a free-standing (011) film of 8 cation layers cut from polar orthorhombic (Pca21) Hf0.5Zr0.5O2, polar axis c, Hf and Zr in alternate planes, at +3% biaxial strain, with 1 × (OH⁻ added on the positive face and H⁺ added on the negative face) per 40 Å² cell / r2SCAN+rVV10 (remark: not checked against measurements) / bulk in-plane stress parallel to the 5.41 Å cell axis at the film's strain (negative if compressive) 10.19 GPa / σ22 for bulk material strained to match the film (axis 2 in-plane and perpendicular to the 5.41 Å cell edge, tension positive) 9.14 GPa / unsigned in-plane shear stress of the strain-matched bulk in the direction of the 5.41 Å cell edge 0.06 GPa / tensile surface stress along the 5.41 Å in-plane lattice vector (compression negative) -0.11 N/m / transverse surface stress (90° to the 5.41 Å cell axis, tensile > 0) 3.20 N/m / surface shear stress magnitude along the 5.41 Å cell vector 0.16 N/m